Calculated properties

formula & space group & system & method & remark & result & experiment \\
\hline
orthorhombic Al$_{3}$As$_{3}$B$_{2}$P$_{2}$ & Imm2 & - & DFT (PBEsol) & - & compression modulus 97 GPa & - \\
monoclinic CGeSi$_{4}$Sn$_{2}$ & Cm & +0.75% biaxial strain parallel to (001) & DFT (r2SCAN) & - & cell parameter a 14.58 Å; b 3.897 Å; cell parameter along the c axis 6.705 Å; mass per unit volume 4.286 g cm⁻³; ⟨d$_{NN}$⟩ 2.213 Å; shortest C–neighbor distance in the first coordination shell 1.936 Å & - \\
Sc3TlC & Pm-3m & - & DFT (PBE) & - & mass per unit volume 6.167 g cm⁻³; ⟨d$_{NN}$⟩ 2.467 Å; cell parameter a 4.556 Å; ⟨d⟩ from the Tl site to its 12 NNs 3.222 Å & a = 4.517 Å (cubic antiperovskite) \\
rhombohedral In$_{2}$SeTe & R3m & - & r2SCAN+rVV10 & doubtful: it includes the strain energy of another functional's geometry & formation energy from the elements -0.52 eV/atom & - \\
trigonal CoF$_{6}$TlZn & P-31c & - & DFT (r2SCAN) & - & magnetization M 0.00 μB/atom & - \\
Sn2SSe3 & C2/m & +2% biaxial strain in the (100) plane & r2SCAN+rVV10 & doubtful & orientationally averaged effective hole mass (harmonic average) 0.576 m_0 & - \\
L21 Co$_{2}$GaMn & - & - & DFT (PBEsol) & - & mean atomic volume 11.3 A^3/atom & - \\
trigonal CoFe & P-3m1 & - & DFT (PBEsol) & doubtful & cell parameter a 2.452 Å; cell parameter along the c axis 7.860 Å; mass per unit volume 9.312 g cm⁻³; ⟨d$_{NN}$⟩ 2.402 Å; shortest Co–neighbor distance in the first coordination shell 2.428 Å; maximum distance from Co to its first-shell neighbors 2.456 Å & CoFe (wairauite, Pm-3m): density = 8.23 g/cm³ (calculated from X-ray cell) \\